Calculated properties

Ga$_2$Te$_3$ (Cc, monoclinic) by HSE06@PBE => calculated smallest direct gap 1.365 eV